- SnPt2Y in P63/mmc, #194: DFT-r2SCAN ρ_calc 12.31 g/cm³, energy relative to competing phases -32 meV atom⁻¹, atomisation energy per atom 5.77 eV per atom, electronic density of states at the Fermi level N(EF) 0.44 per eV per atom